Calculated properties

When Co4Cu3Ni3 [P3m1] is calculated with PET-OMat-S (machine-learned potential), the isotropic shear modulus μ (Hill approximation) is 73.81 GPa, the VRH-averaged elastic modulus E is 194.4 GPa, the C11 is 294.6 GPa, the C12 is 141.3 GPa, the C13 is 99.96 GPa and the C33 is 318.1 GPa.
We ran PET-OMat-S (machine-learned potential) on Hf2MnO3 [P-62c] and found that its isotropic shear modulus μ (Hill approximation) is 74.25 GPa, its VRH-averaged elastic modulus E is 195.7 GPa, its highest phonon frequency at q = 0 for the cell used in the calculation is 509.5 cm⁻¹, its formation energy referenced to the P-62m phases of HfO and MnO is 6.697 meV/atom, its Poisson's ratio from the Hill-averaged bulk and shear moduli is 0.318 and its polycrystalline longitudinal sound velocity is 5.208 km s⁻¹.
When BCa3Ir2 [C2/c] is calculated with MACE-MPA-0 (machine-learned potential) (remark: doubtful: the cell is unstable against strain in DFT), the isotropic shear modulus μ (Hill approximation) is 17.03 GPa, the VRH-averaged elastic modulus E is 47.23 GPa, the Poisson's ratio from the Hill-averaged bulk and shear moduli is 0.387, the polycrystalline longitudinal sound velocity is 3.777 km s⁻¹, the aggregate shear-wave velocity V_S is 1.623 km s⁻¹ and the θ_D^el is 194.7 K.
We ran MACE-MPA-0 (machine-learned potential) on AlCoIr2Y2 [C2/m] and found that its isotropic shear modulus μ (Hill approximation) is 46.95 GPa, its VRH-averaged elastic modulus E is 126.4 GPa, its highest phonon frequency at q = 0 for the cell used in the calculation is 312.9 cm⁻¹, its formation energy referenced to the R-3m phases of Y2AlCo3 and Y2AlIr3 is -39.51 meV/atom, its Poisson's ratio from the Hill-averaged bulk and shear moduli is 0.346 and its polycrystalline longitudinal sound velocity is 4.419 km s⁻¹.
We ran MACE-MPA-0 (machine-learned potential) on Cu2MgSe2 [R-3m] and found that its isotropic shear modulus μ (Hill approximation) is 29.52 GPa, its VRH-averaged elastic modulus E is 77.78 GPa, its C11 is 105.3 GPa, its C12 is 51.82 GPa, its C13 is 43.28 GPa and its C33 is 158.8 GPa.
We ran PET-OMat-S (machine-learned potential) on Al3Cu3Pt4 [P3m1] and found that its isotropic shear modulus μ (Hill approximation) is 28.85 GPa, its VRH-averaged elastic modulus E is 81.28 GPa, its C11 is 193.1 GPa, its C12 is 133.9 GPa, its C13 is 109.0 GPa and its C33 is 247.5 GPa.
We ran MACE-MPA-0+D3(BJ) (machine-learned potential) on Sc4Sb3AsO12 [R3m] and found that its isotropic shear modulus μ (Hill approximation) is 36.57 GPa, its VRH-averaged elastic modulus E is 95.91 GPa, its C11 is 192.4 GPa, its C12 is 96.97 GPa, its C13 is 43.27 GPa and its C33 is 91.19 GPa.
We ran MACE-MPA-0 (machine-learned potential) on MoN3Zr2 [C2/m] and found that its isotropic shear modulus μ (Hill approximation) is 101.8 GPa, its VRH-averaged elastic modulus E is 265.9 GPa, its Poisson's ratio from the Hill-averaged bulk and shear moduli is 0.307, its polycrystalline longitudinal sound velocity is 6.901 km s⁻¹, its aggregate shear-wave velocity V_S is 3.643 km s⁻¹ and its θ_D^el is 536.1 K.
We ran SevenNet-l3i5 (machine-learned potential) on Ti2MoNi [P4/mmm] and found that its isotropic shear modulus μ (Hill approximation) is 50.91 GPa, its VRH-averaged elastic modulus E is 139.3 GPa, its C11 is 240.9 GPa, its C12 is 146.6 GPa, its C13 is 147.0 GPa and its C33 is 226.1 GPa.
When C2Ta2Ti [C2/c] is calculated with PET-OMAD-S (machine-learned potential), the isotropic shear modulus μ (Hill approximation) is 120.9 GPa, the VRH-averaged elastic modulus E is 306.9 GPa, the Poisson's ratio from the Hill-averaged bulk and shear moduli is 0.269, the polycrystalline longitudinal sound velocity is 5.753 km s⁻¹, the aggregate shear-wave velocity V_S is 3.233 km s⁻¹ and the θ_D^el is 462.0 K.
When MnFeCo2 [I-4m2] is calculated with SevenNet-l3i5 (machine-learned potential), the isotropic shear modulus μ (Hill approximation) is 100.1 GPa, the VRH-averaged elastic modulus E is 253.3 GPa, the C11 is 268.9 GPa, the C12 is 171.0 GPa, the C13 is 150.9 GPa and the C33 is 186.4 GPa.
When ordered Mg0.25Zn0.5Hg0.25S0.25Te0.75 [Amm2] is calculated with PET-MAD-S 1.6 (machine-learned potential), the isotropic shear modulus μ (Hill approximation) is 17.68 GPa, the VRH-averaged elastic modulus E is 46.82 GPa, the highest phonon frequency at q = 0 for the cell used in the calculation is 306.1 cm⁻¹, the formation energy referenced to the Amm2 phases of MgZn3STe3 and MgHg3STe3 is -12.58 meV/atom, the Poisson's ratio from the Hill-averaged bulk and shear moduli is 0.324 and the polycrystalline longitudinal sound velocity is 3.504 km s⁻¹.
When CaNi2O5 [Pmmn] is calculated with DFT-PBEsol (remark: doubtful), the isotropic shear modulus μ (Hill approximation) is 28.72 GPa, the VRH-averaged elastic modulus E is 78.40 GPa, the Poisson's ratio from the Hill-averaged bulk and shear moduli is 0.365, the polycrystalline longitudinal sound velocity is 5.890 km s⁻¹, the aggregate shear-wave velocity V_S is 2.717 km s⁻¹ and the θ_D^el is 390.9 K.
When Pd3Al [I4/mcm] is calculated with PET-OMat-S (machine-learned potential), the isotropic shear modulus μ (Hill approximation) is 45.02 GPa, the VRH-averaged elastic modulus E is 123.2 GPa, the C11 is 250.8 GPa, the C12 is 86.57 GPa, the C13 is 128.1 GPa and the C33 is 220.4 GPa.
We ran SOGGA on AsCuNa2 [Cmcm] and found that its isotropic shear modulus μ (Hill approximation) is 20.72 GPa, its VRH-averaged elastic modulus E is 51.70 GPa, its Poisson's ratio from the Hill-averaged bulk and shear moduli is 0.248, its polycrystalline longitudinal sound velocity is 4.055 km s⁻¹, its aggregate shear-wave velocity V_S is 2.348 km s⁻¹ and its θ_D^el is 284.1 K.
We ran PET-OMat-S (machine-learned potential) on Co3Zn [P4/mmm] and found that its isotropic shear modulus μ (Hill approximation) is 70.01 GPa, its VRH-averaged elastic modulus E is 182.9 GPa, its C11 is 267.2 GPa, its C12 is 69.39 GPa, its C13 is 141.6 GPa and its C33 is 180.0 GPa.